First-principles data

Crystal, Space group, Theory, Result
Ba₂Ca₂BiSbO, "I4mm, tetragonal", r2SCAN+rVV10, vibrational free energy (50 K) 24 meV/atom; vibrational free energy (100 K) 18 meV/atom; vibrational free energy (200 K) -7 meV/atom; vibrational free energy (298 K) -43 meV/atom; vibrational free energy (600 K) -197 meV/atom; vibrational free energy (1000 K) -462 meV/atom
zavaritskite (bismuth oxyfluoride), "P4/nmm, tetragonal", r²SCAN, "rms displacement at 298 K (Bi, c) 0.080 Å; rms displacement at 298 K (Bi, perpendicular to c) 0.087 Å; rms displacement at 298 K (O, c) 0.095 Å; rms displacement at 298 K (O, perpendicular to c) 0.091 Å; rms displacement at 298 K (F, c) 0.132 Å; rms displacement at 298 K (F, perpendicular to c) 0.132 Å"